rhombohedral K$_4$MgF$_6$ (space group R-3c) by EOM-CCSD -> average optical absorption energy of the F center from EOM-CCSD 3.74 eV, EOM-CCSD energy of the lowest component of the F-centre absorption band 3.512 eV, energy splitting ΔE of the F center's optical absorption band in EOM-CCSD 0.59 eV
tetragonal Rb$_2$MgCl$_4$ (space group I4/mmm) by EOM-CCSD -> average optical absorption energy of the F center from EOM-CCSD 2.88 eV, EOM-CCSD energy of the lowest component of the F-centre absorption band 2.64 eV, energy splitting ΔE of the F center's optical absorption band in EOM-CCSD 0.37 eV